A nitrogen–hydrogen defect pair (N$_\text{O}$–H$_\text{i}$) in hexagonal La$_2$O$_3$ (charge 0, at a 6-fold site of O, C3v symmetry, local vibrational mode: the 2nd highest of 2, a bend or wag of H across its bond to N, 2-fold degenerate) was studied in DFT-r2SCAN, where its harmonic wavenumber equals 806 cm-1, its harmonic wavenumber (from the fewer displacements used to compare functionals) equals 813 cm-1 and its harmonic wavenumber (D in place of the defect's H) equals 579 cm-1. The band of the umbrella of CH3 bonded to N (2 modes per cell) at the reacting site after the step O-H* + Mo(NtBu)2(NMe2)2 → O-Mo(NtBu)2(NMe2)* + HNMe2 on (101) surface of α-cristobalite SiO$_2$ with 4.9 Q³ silanols/nm² (lateral cell size 1.6 nm²) was studied in DFT-PBEsol (remark: such values missed their lab check in r2SCAN+rVV10; the product may have lower forms), where its harmonic wavenumber (intensity-weighted mean) equals 1376 cm-1.